Simulation summary

crystal & symmetry & system & functional & surface formation energy [J/m^2] \\
\hline
(11-20) Cu2Co surface & P-6m2 & 3.7 Å thick film & EAM (force field) & 1.9 \\
Ni3Te2Se4 & C2/m & (110) surface, 14.4 Å film & MACE-MPA-0 (machine-learned potential) & 0.6 \\